First-principles data

Task: estimate the HSE06 result for C₅H₅CuN₃O₅ [Pnma].
Answer: calculated smallest valence-to-conduction band separation at the same k-point 3.79 eV

Task: estimate the HSE06 result for C₁₁H₁₄ClNO [P1̄].
Answer: calculated smallest valence-to-conduction band separation at the same k-point 4.72 eV and calculated SOC-corrected band gap 4.55 eV

Task: estimate the HSE06 result for C₁₂H₁₈O₇ [P1̄].
Answer: calculated smallest valence-to-conduction band separation at the same k-point 5.52 eV and calculated SOC-corrected band gap 5.52 eV

Task: estimate the r2SCAN result for BaRhRuO₆ [P312].
Answer: calculated smallest valence-to-conduction band separation at the same k-point 0.28 eV

Task: estimate the HSE06 result for RbBiCoF₆ [P3].
Answer: calculated smallest valence-to-conduction band separation at the same k-point 4.96 eV and calculated SOC-corrected band gap 4.47 eV

Task: estimate the HSE06 result for NaSn [I41/acd].
Answer: calculated smallest valence-to-conduction band separation at the same k-point 0.77 eV, calculated SOC-corrected band gap 0.73 eV and calculated spin-orbit-corrected direct band-gap energy 0.77 eV

Task: estimate the HSE06 result for Tl2MgGeSe4 [I-42m].
Answer: calculated smallest valence-to-conduction band separation at the same k-point 1.03 eV, calculated SOC-corrected band gap 0.82 eV and calculated spin-orbit-corrected direct band-gap energy 0.82 eV

Task: estimate the HSE06 result for C₄H₃Cl₄O₄Rb [P1̄].
Answer: calculated smallest valence-to-conduction band separation at the same k-point 5.79 eV and calculated SOC-corrected band gap 5.71 eV